Relaxed structures from a DFT study of S on P's site at the P core of the Lomer edge dislocation in InP (F-43m)

They can include metastable forms and reference structures, such as a clean host or a free molecule. Learned potentials proposed many of the starting structures, and made any amorphous part.

The defect in the dipole's cell (In280P279S, net moment 0.7 μB), relaxed in r2SCAN:
560
Lattice="20.6708 -20.9767 -2.0937 20.6722 20.9767 2.0832 0 0 16.707" pbc="T T T"
In 20.703 -18.762 -0.006
P 22.86 -17.259 -0.007
P 18.734 -17.202 -0.006
In 21.265 -12.772 -0.006
In 25.396 -12.807 -0.007
In 17.208 -12.645 -0.005
In 13.134 -12.445 -0.003
P 27.553 -11.353 -0.009
P 23.349 -11.26 -0.007
P 19.284 -11.2 -0.005
P 11.023 -11.095 -0.002
P 15.234 -11.094 -0.003
In 8.95 -6.917 -0.002
In 13.094 -6.915 -0.003
In 17.194 -6.822 0.001
In 21.199 -6.741 -0.006
In 25.362 -6.738 -0.007
In 29.598 -6.664 -0.011
In 33.805 -6.66 -0.009
P 11.022 -5.536 -0.003
P 6.933 -5.434 -0.002
P 15.113 -5.431 -0.003
P 19.133 -5.211 0.003
P 23.236 -5.224 -0.008
P 27.424 -5.185 -0.015
P 35.97 -5.176 -0.01
P 31.699 -5.071 -0.01
In 9.647 -1.228 -0.003
In 12.385 -1.227 -0.004
In 1.567 -0.766 -0.001
In 5.721 -0.848 -0.002
In 16.302 -0.847 -0.008
In 20.448 -0.76 -0.019
In 24.694 -0.725 -0.019
In 28.974 -0.652 -0.011
In 38.702 -0.733 -0.011
In 34.432 -0.647 -0.01
P 25.053 -2.237 2.046
In 21.969 2.273 2.013
P 20.232 -20.206 2.083
In 23.124 -15.786 2.082
In 19.006 -15.739 2.083
P 25.279 -14.314 2.081
P 21.114 -14.246 2.083
P 17.119 -14.078 2.083
In 19.297 -9.755 2.083
In 23.366 -9.761 2.082
In 27.553 -9.805 2.08
In 11.023 -9.69 2.086
In 15.221 -9.689 2.085
P 8.922 -8.324 2.087
P 13.123 -8.322 2.085
P 25.455 -8.258 2.08
P 17.276 -8.248 2.085
P 21.315 -8.219 2.082
P 29.623 -8.216 2.079
In 11.024 -4.128 2.086
In 7.063 -4.016 2.087
In 14.98 -4.015 2.085
In 23.01 -3.755 2.086
In 18.902 -3.747 2.091
In 27.302 -3.684 2.075
In 36.127 -3.661 2.079
In 31.714 -3.52 2.079
P 9.073 -2.579 2.087
P 12.974 -2.575 2.085
P 5.255 -2.281 2.087
P 16.789 -2.272 2.084
P 20.897 -2.189 2.086
P 38.343 -2.205 2.078
P 29.378 -2.117 2.077
P 34.031 -2.11 2.08
In 8.499 2.004 2.086
In 13.524 2.006 2.084
In 4.21 2.181 2.087
In 17.801 2.183 2.071
In 26.096 2.251 2.067
In 37.292 2.256 2.078
In 29.919 2.758 2.077
In 33.472 2.76 2.078
P 11.018 3.205 2.086
P 6.458 3.61 2.086
P 15.57 3.613 2.084
P 19.818 3.73 2.087
P 23.974 3.762 2.102
P 27.806 4.069 2.083
P 35.579 4.075 2.078
P 31.693 4.474 2.08
In 8.944 8.006 2.085
In 13.097 8.008 2.085
In 17.314 8.178 2.082
In 21.447 8.215 2.079
In 25.507 8.333 2.082
In 29.586 8.53 2.081
P 11.021 9.601 2.085
P 15.158 9.625 2.085
P 19.363 9.718 2.083
P 23.432 9.776 2.083
P 27.484 9.878 2.082
In 25.526 14.146 2.082
In 17.356 14.243 2.084
In 21.513 14.238 2.083
P 23.589 15.748 2.083
P 19.477 15.752 2.084
In 20.703 -18.762 4.171
P 22.86 -17.259 4.17
P 18.734 -17.202 4.172
In 21.265 -12.773 4.171
In 25.396 -12.807 4.17
In 17.208 -12.645 4.172
In 13.134 -12.445 4.173
P 27.553 -11.353 4.169
P 23.349 -11.261 4.17
P 19.284 -11.2 4.171
P 11.023 -11.095 4.174
P 15.234 -11.094 4.173
In 8.951 -6.917 4.175
In 13.094 -6.916 4.173
In 17.192 -6.826 4.172
In 21.2 -6.746 4.171
In 25.369 -6.744 4.17
In 29.601 -6.666 4.169
In 33.807 -6.661 4.169
P 11.023 -5.536 4.174
P 6.933 -5.435 4.175
P 15.114 -5.431 4.173
P 19.133 -5.218 4.172
P 23.24 -5.231 4.171
P 27.427 -5.185 4.17
P 35.971 -5.176 4.167
P 31.701 -5.072 4.169
In 9.652 -1.225 4.174
In 12.392 -1.227 4.174
In 24.872 -0.856 4.171
In 1.568 -0.765 4.176
In 5.722 -0.848 4.175
In 16.313 -0.846 4.173
In 20.425 -0.772 4.169
In 29.002 -0.659 4.169
In 38.702 -0.733 4.166
In 34.434 -0.647 4.168
P 7.934 0.614 4.175
P 14.11 0.619 4.173
P 3.753 0.737 4.176
P 18.288 0.755 4.172
S 22.473 0.798 4.172
P 36.695 0.838 4.167
P 26.711 0.857 4.17
P 30.582 1.384 4.17
P 32.815 1.379 4.167
In 11.018 4.801 4.174
In 6.652 5.102 4.175
In 15.38 5.105 4.173
In 19.578 5.217 4.173
In 23.699 5.257 4.171
In 27.698 5.506 4.17
In 35.692 5.508 4.167
In 31.696 5.827 4.169
P 8.919 6.44 4.174
P 13.118 6.441 4.173
P 17.423 6.669 4.173
P 21.594 6.739 4.171
P 25.599 6.896 4.171
P 29.589 7.135 4.169
P 33.8 7.139 4.168
In 11.026 11.163 4.173
In 15.167 11.176 4.173
In 19.349 11.222 4.172
In 23.418 11.225 4.171
In 27.498 11.284 4.17
P 17.261 12.721 4.173
P 25.444 12.723 4.17
P 13.097 12.762 4.173
P 21.4 12.758 4.172
In 19.701 17.239 4.172
In 23.817 17.212 4.171
P 21.836 18.757 4.171
P 23.974 3.762 6.24
P 20.231 -20.206 6.259
In 23.124 -15.786 6.259
In 19.007 -15.739 6.26
P 25.279 -14.313 6.258
P 21.114 -14.246 6.26
P 17.119 -14.078 6.26
In 19.297 -9.755 6.26
In 23.366 -9.761 6.259
In 27.553 -9.805 6.258
In 11.023 -9.69 6.262
In 15.221 -9.689 6.261
P 8.922 -8.324 6.263
P 13.123 -8.322 6.261
P 25.455 -8.258 6.259
P 17.276 -8.248 6.259
P 21.315 -8.219 6.26
P 29.623 -8.216 6.259
In 11.023 -4.128 6.263
In 7.063 -4.017 6.263
In 14.98 -4.015 6.261
In 23.009 -3.753 6.256
In 18.903 -3.748 6.254
In 27.301 -3.684 6.266
In 36.127 -3.661 6.256
In 31.714 -3.52 6.258
P 9.073 -2.579 6.261
P 12.973 -2.576 6.263
P 5.255 -2.281 6.264
P 16.789 -2.272 6.262
P 20.895 -2.188 6.254
P 25.053 -2.237 6.296
P 38.343 -2.205 6.255
P 29.377 -2.117 6.261
P 34.031 -2.11 6.257
In 8.499 2.004 6.263
In 13.523 2.006 6.263
In 4.211 2.181 6.264
In 17.802 2.184 6.273
In 21.969 2.274 6.33
In 26.096 2.251 6.274
In 37.292 2.256 6.256
In 29.919 2.758 6.263
In 33.472 2.76 6.257
P 11.018 3.205 6.262
P 6.458 3.61 6.263
P 15.57 3.613 6.262
P 19.818 3.73 6.258
P 27.806 4.068 6.258
P 35.579 4.074 6.255
P 31.693 4.473 6.257
In 8.944 8.006 6.263
In 13.098 8.008 6.262
In 17.314 8.178 6.263
In 21.447 8.214 6.264
In 25.507 8.333 6.26
In 29.586 8.53 6.258
P 11.021 9.601 6.262
P 15.158 9.625 6.262
P 19.363 9.718 6.261
P 23.432 9.776 6.26
P 27.484 9.878 6.258
In 25.527 14.145 6.259
In 17.357 14.243 6.262
In 21.513 14.238 6.261
P 23.589 15.748 6.259
P 19.478 15.752 6.261
In 20.703 -18.762 8.348
P 22.86 -17.259 8.347
P 18.734 -17.202 8.349
In 21.265 -12.772 8.348
In 25.396 -12.806 8.347
In 17.208 -12.645 8.348
In 13.134 -12.445 8.35
P 27.553 -11.353 8.347
P 23.349 -11.26 8.348
P 19.284 -11.2 8.348
P 15.234 -11.094 8.349
In 13.094 -6.916 8.35
In 17.194 -6.823 8.344
In 21.199 -6.741 8.348
In 25.362 -6.738 8.346
In 29.598 -6.664 8.349
In 33.805 -6.66 8.346
P 15.113 -5.431 8.349
P 19.133 -5.212 8.342
P 23.236 -5.224 8.349
P 35.97 -5.176 8.344
P 31.699 -5.072 8.347
In 28.974 -0.652 8.349
In 38.701 -0.733 8.343
In 34.432 -0.647 8.346
P 22.468 0.762 8.342
P 36.694 0.837 8.344
P 30.58 1.377 8.349
P 32.813 1.377 8.345
In 23.703 5.235 8.346
In 27.7 5.505 8.348
In 35.693 5.508 8.344
In 31.697 5.828 8.346
P 21.598 6.729 8.346
P 25.594 6.887 8.342
P 29.589 7.135 8.345
P 33.801 7.139 8.345
In 23.419 11.224 8.349
In 27.498 11.283 8.348
P 25.444 12.722 8.347
P 21.401 12.757 8.349
In 19.701 17.239 8.349
In 23.817 17.212 8.348
P 21.836 18.757 8.348
P 11.022 -11.095 8.35
In 8.949 -6.918 8.352
P 11.021 -5.537 8.351
P 6.932 -5.435 8.351
P 27.424 -5.185 8.356
In 9.647 -1.227 8.351
In 12.385 -1.227 8.352
In 1.567 -0.765 8.353
In 5.721 -0.848 8.352
In 16.302 -0.846 8.353
In 20.449 -0.761 8.36
In 24.693 -0.725 8.361
P 7.932 0.615 8.351
P 14.099 0.619 8.351
P 3.753 0.737 8.353
P 18.273 0.741 8.353
P 26.698 0.835 8.352
In 11.018 4.801 8.351
In 6.652 5.102 8.352
In 15.381 5.105 8.353
In 19.58 5.205 8.362
P 8.919 6.44 8.351
P 13.119 6.441 8.351
P 17.426 6.666 8.35
In 11.026 11.163 8.351
In 15.167 11.176 8.351
In 19.349 11.221 8.351
P 17.262 12.721 8.35
P 13.097 12.762 8.351
P 20.231 -20.207 10.436
In 23.123 -15.785 10.435
In 19.007 -15.738 10.437
P 25.279 -14.313 10.435
P 21.114 -14.245 10.437
P 17.119 -14.077 10.437
In 19.296 -9.753 10.436
In 23.365 -9.758 10.435
In 27.55 -9.803 10.434
In 11.022 -9.69 10.439
In 15.221 -9.688 10.436
P 8.919 -8.327 10.439
P 13.122 -8.322 10.438
P 25.453 -8.255 10.435
P 17.276 -8.245 10.433
P 21.314 -8.216 10.436
P 29.621 -8.216 10.437
In 11.019 -4.129 10.439
In 7.061 -4.017 10.44
In 14.976 -4.017 10.439
In 18.89 -3.761 10.438
In 23.012 -3.736 10.437
In 27.272 -3.659 10.437
In 36.124 -3.661 10.433
In 31.704 -3.515 10.434
P 9.07 -2.579 10.439
P 12.969 -2.578 10.439
P 5.253 -2.281 10.441
P 16.783 -2.276 10.438
P 20.875 -2.216 10.437
P 25.042 -2.206 10.438
P 38.341 -2.205 10.431
P 29.368 -2.114 10.436
P 34.027 -2.111 10.434
In 8.499 2.005 10.44
In 13.525 2.009 10.44
In 4.21 2.181 10.441
In 17.816 2.188 10.442
In 22.002 2.223 10.442
In 26.097 2.258 10.441
In 37.292 2.256 10.432
In 29.921 2.758 10.438
In 33.474 2.759 10.433
P 11.017 3.206 10.439
P 6.457 3.61 10.44
P 15.574 3.611 10.439
P 19.844 3.717 10.439
P 23.978 3.771 10.434
P 27.811 4.071 10.436
P 35.58 4.074 10.432
P 31.696 4.473 10.434
In 8.944 8.006 10.44
In 13.098 8.008 10.439
In 17.315 8.175 10.441
In 21.449 8.207 10.438
In 25.505 8.325 10.434
In 29.586 8.529 10.434
P 11.021 9.601 10.44
P 15.16 9.624 10.439
P 19.365 9.714 10.437
P 23.433 9.772 10.435
P 27.481 9.873 10.433
In 25.526 14.145 10.436
In 17.356 14.242 10.439
In 21.513 14.237 10.438
P 23.589 15.748 10.436
P 19.478 15.752 10.437
In 20.703 -18.762 12.524
P 22.86 -17.259 12.524
P 18.734 -17.202 12.525
In 21.264 -12.771 12.525
In 25.395 -12.806 12.523
In 17.208 -12.643 12.525
In 13.135 -12.442 12.527
P 27.552 -11.353 12.522
P 23.348 -11.259 12.524
P 19.283 -11.198 12.525
P 11.023 -11.094 12.528
P 15.235 -11.09 12.526
In 8.948 -6.919 12.527
In 13.091 -6.917 12.527
In 17.188 -6.831 12.526
In 21.2 -6.739 12.525
In 25.361 -6.735 12.523
In 29.591 -6.657 12.522
In 33.803 -6.658 12.522
P 11.019 -5.538 12.527
P 6.931 -5.435 12.528
P 15.11 -5.434 12.526
P 19.125 -5.224 12.525
P 23.236 -5.222 12.524
P 27.418 -5.175 12.524
P 35.969 -5.176 12.521
P 31.696 -5.069 12.522
In 9.647 -1.227 12.528
In 12.385 -1.227 12.527
In 1.567 -0.766 12.53
In 5.72 -0.848 12.529
In 16.305 -0.844 12.526
In 20.462 -0.76 12.525
In 24.685 -0.73 12.525
In 38.701 -0.733 12.52
In 28.967 -0.648 12.522
In 34.431 -0.647 12.522
P 7.931 0.615 12.528
P 14.099 0.618 12.527
P 3.752 0.737 12.53
P 18.278 0.739 12.525
P 22.475 0.77 12.526
P 26.693 0.834 12.524
P 36.694 0.837 12.521
P 30.58 1.376 12.524
P 32.814 1.377 12.521
In 11.018 4.802 12.527
In 6.652 5.102 12.528
In 15.382 5.106 12.526
In 19.585 5.198 12.526
In 23.706 5.24 12.524
In 27.7 5.508 12.524
In 35.693 5.509 12.521
In 31.698 5.828 12.523
P 8.918 6.44 12.528
P 13.119 6.441 12.527
P 17.43 6.663 12.527
P 21.599 6.729 12.525
P 25.597 6.892 12.525
P 29.591 7.137 12.523
P 33.802 7.14 12.522
In 11.024 11.164 12.529
In 15.167 11.176 12.527
In 19.349 11.219 12.526
In 23.419 11.221 12.525
In 27.495 11.278 12.523
P 17.262 12.72 12.526
P 25.444 12.721 12.523
P 13.096 12.762 12.528
P 21.401 12.755 12.525
In 19.699 17.239 12.525
In 23.816 17.212 12.524
P 21.834 18.757 12.525
P 20.231 -20.207 14.613
In 23.123 -15.785 14.612
In 19.007 -15.738 14.613
P 25.279 -14.313 14.611
P 21.114 -14.245 14.613
P 17.119 -14.077 14.613
In 19.296 -9.753 14.614
In 23.365 -9.758 14.612
In 27.55 -9.803 14.61
In 11.023 -9.69 14.617
In 15.222 -9.688 14.617
P 8.921 -8.324 14.617
P 13.123 -8.322 14.616
P 25.453 -8.255 14.611
P 17.276 -8.245 14.619
P 21.314 -8.217 14.613
P 29.621 -8.216 14.608
In 11.019 -4.129 14.615
In 7.061 -4.018 14.616
In 14.976 -4.017 14.614
In 18.89 -3.761 14.613
In 23.012 -3.736 14.611
In 27.272 -3.66 14.61
In 36.124 -3.661 14.609
In 31.704 -3.516 14.61
P 9.07 -2.579 14.616
P 12.969 -2.578 14.615
P 5.253 -2.281 14.617
P 16.783 -2.276 14.613
P 20.875 -2.216 14.611
P 25.042 -2.206 14.611
P 38.341 -2.205 14.608
P 29.368 -2.114 14.609
P 34.027 -2.111 14.61
In 8.499 2.005 14.616
In 13.525 2.009 14.614
In 4.21 2.181 14.618
In 17.815 2.188 14.608
In 22.002 2.224 14.61
In 26.097 2.258 14.607
In 37.292 2.256 14.608
In 29.921 2.758 14.61
In 33.474 2.759 14.609
P 11.017 3.206 14.616
P 6.457 3.61 14.617
P 15.574 3.611 14.613
P 19.844 3.718 14.613
P 23.978 3.771 14.615
P 27.811 4.071 14.612
P 35.58 4.074 14.609
P 31.696 4.473 14.611
In 8.943 8.006 14.616
In 13.098 8.008 14.615
In 17.315 8.175 14.613
In 21.449 8.208 14.612
In 25.505 8.325 14.616
In 29.586 8.53 14.612
P 11.021 9.601 14.616
P 15.159 9.624 14.615
P 19.365 9.714 14.614
P 23.433 9.772 14.614
P 27.482 9.874 14.614
In 25.525 14.144 14.611
In 17.355 14.242 14.614
In 21.512 14.237 14.613
P 23.588 15.747 14.613
P 19.477 15.752 14.614
P 7.932 0.615 16.705
P 14.099 0.619 16.702
P 3.753 0.737 16.706
P 18.273 0.741 16.697
P 22.468 0.762 16.708
P 26.698 0.836 16.695
P 36.694 0.837 16.697
P 30.58 1.377 16.699
P 32.813 1.377 16.697
In 11.018 4.801 16.704
In 6.652 5.102 16.705
In 15.381 5.105 16.7
In 19.581 5.205 16.69
In 23.703 5.235 16.703
In 27.7 5.506 16.7
In 35.693 5.509 16.697
In 31.698 5.828 16.698
P 8.919 6.44 16.704
P 13.119 6.441 16.704
P 17.426 6.666 16.703
P 21.598 6.729 16.704
P 25.595 6.888 16.707
P 29.59 7.136 16.7
P 33.801 7.14 16.698
In 11.024 11.164 16.703
In 15.166 11.176 16.703
In 19.348 11.222 16.701
In 23.419 11.225 16.701
In 27.497 11.283 16.7
P 17.261 12.721 16.703
P 25.444 12.722 16.701
P 13.096 12.762 16.703
P 21.4 12.757 16.702
In 19.699 17.239 16.702
In 23.816 17.212 16.701
P 21.834 18.757 16.701
